Calculated properties

We ran hybrid DFT (HSE06) on a neutral Sb vacancy (next to 4 Ga) in In3Ga3Al2Sb8 (Cm) (48-atom cell, from the pure elements) (remark: doubtful: it includes the strain energy of another functional's geometry) and found that its formation energy E<sub>f</sub> is 3.7 eV. When MgS<sub>2</sub>SeZn<sub>2</sub> (Imm2, orthorhombic) is calculated with DFT (PBEsol) (remark: without LO-TO splitting), the maximum zone-center phonon frequency (no LO-TO splitting) is 364 cm-1. We ran r²SCAN+SOC on Hf<sub>2</sub>ScZn<sub>3</sub> (P4/mmm, tetragonal) and found that its electronic density of states near the Fermi level (within about 0.4 eV) is 0.609 states/eV per atom. When a thin film exposing the (001) face of AuCsTe (about 14 Å thick, with Rb for the outermost Cs) is calculated with HSE12s, the computed minimum direct band gap is 1.803 eV. We ran hybrid DFT (HSE06) on Fe<sub>9</sub>Ge (C2/m, monoclinic) and found that its computed E<sub>g</sub> is 0.0 eV. We ran hybrid DFT (HSE06) on gold at the indium position (AuIn) in InNb<sub>3</sub> (Pm-3n, cubic) (12.5% Au) and found that its electronic density of states near the Fermi level (within about 0.4 eV) is 0.960 states/eV per atom. We ran hybrid DFT (HSE06) on La2BiTe (R-3m) and found that its computed E<sub>g</sub> is 0.0 eV. We ran AM05 on La2NiGaSi2 (Imm2) and found that its computed E<sub>g</sub> is 0.0 eV. When PdPt<sub>3</sub>Se<sub>3</sub>Te<sub>5</sub> (R3, rhombohedral) is calculated with DFT (PBEsol) (remark: doubtful: differences from other cells or methods may come from unequal k-meshes, smearings or other settings), the isotropic shear modulus μ (Hill approximation) is 32.11 GPa and the isotropic Young's modulus in the Voigt–Reuss–Hill (VRH) scheme is 87.69 GPa. We ran DFT (r2SCAN) on As<sub>2</sub>HfMnO<sub>8</sub> (I-4m2, tetragonal) (remark: not the ground state) and found that its a-axis length is 6.750 Å and its c-axis lattice parameter is 6.133 Å. When a (0001)-oriented surface of Au<sub>2</sub>Cu<sub>3</sub> (R-3m, rhombohedral) (7.1 Å film) is calculated with PBEsol+SOC, the computed E<sub>g</sub> is 0.0 eV. We ran DFT (r2SCAN) on BaSrIr2Rh4In8 (P2/m) and found that its electronic density of states near the Fermi level (within about 0.4 eV) is 0.506 states/eV per atom and its energy relative to the composition-weighted average of BaIrRh<sub>2</sub>In<sub>4</sub> and SrIrRh<sub>2</sub>In<sub>4</sub> in their R-3m forms is 1.403 meV per atom. We ran DFT (PBEsol) on nickel at the palladium position (NiPd) (site 1 of 2) in TiAl3-type InPd<sub>3</sub> (I4/mmm, tetragonal) (1 in 24) and found that its ΔE<sub>sub</sub> is 0.6 eV. We ran PBE0@PBE on a (010)-oriented surface of Ca<sub>2</sub>S<sub>6</sub>SnZr (P2<sub>1</sub>/c, monoclinic) (3.5 Å film) and found that its IP is 6.3 eV. We ran hybrid DFT (HSE06) on NbV<sub>2</sub>W<sub>9</sub> (Immm, orthorhombic) and found that its atomic volume is 15 Å3/atom. We ran r²SCAN+SOC on a (10-10)-oriented surface of In<sub>3</sub>RhSn<sub>2</sub>Sr<sub>3</sub> (P-62m, hexagonal) (6.7 Å film) and found that its computed E<sub>g</sub> is 0.0 eV. When Cu substituting for Ni in Zr2NiGe2 (C2/m) (1 in 6) is calculated with hybrid DFT (HSE06) (remark: doubtful: it includes the strain energy of another functional's geometry), the ΔE<sub>sub</sub> is 0.8 eV. When the neutral potassium vacancy (VK) (site 2 of 2) in Br<sub>5</sub>In<sub>2</sub>K<sub>3</sub> (I4/mmm, tetragonal) (30-atom cell, from the pure elements) is calculated with hybrid DFT (HSE06) (remark: doubtful: it includes the strain energy of another functional's geometry), the formation energy E<sub>f</sub> is 3.4 eV. When a (11-20)-oriented surface of AgAu<sub>2</sub>CuIn (R3m, rhombohedral) (7.4 Å film) is calculated with DFT (r2SCAN), the E<sub>surf</sub> is 0.7 J/m2. When nitrogen at the sulfur position (NS) in Cu<sub>2</sub>Rb<sub>2</sub>STe (Amm2, orthorhombic) (1 in 6) is calculated with DFT (LDA), the net magnetic moment of the simulation cell (spin only) is 1 μB and the maximum local spin moment is 0.674 μB. We ran hybrid DFT (HSE06) on Sb substituting for Si in high-pressure clinoenstatite (MgSiO3) (C2/c) (25% Sb) and found that its computed widest band gap in the vicinity of the Fermi level is 2.238 eV, its computed energy separation between the highest filled and lowest empty states is 1.274 eV, its net magnetic moment of the simulation cell (spin only) is 1 μB and its maximum local spin moment is 0.204 μB. In the lab, undoped MgSiO3 (enstatite, Pbca) shows a band gap of 8.8 eV (300 K, normal-incidence specular reflectance). When a neutral Pt vacancy in Pt2Pd3 (I4/mmm) (25-atom cell) is calculated with OFR2, the electronic density of states near the Fermi level (within about 0.4 eV) is 1.631 states/eV per atom. We ran DFT (r2SCAN) on the neutral magnesium vacancy (VMg) (site 2 of 3) in Ag<sub>5</sub>Mg<sub>5</sub>Zn<sub>2</sub> (C2/m, monoclinic) (36-atom cell, from the pure elements) and found that its formation energy E<sub>f</sub> is 1.0 eV. When the (110) surface of CrB-type YGe (Cmcm) (7.9 Å film) is calculated with optB88-vdW (remark: doubtful: it includes the strain energy of another functional's geometry), the E<sub>surf</sub> is 1.6 J/m2.